First-principles data

Compound & Method & Lattice parameter along the a axis [Å] & b-axis length [Å] & c [Å] & Unit-cell angle β [deg] \\
\hline
α-CaB4O7 & revPBE+D3 & 7.811 & 9.952 & 14.468 & 121.61 \\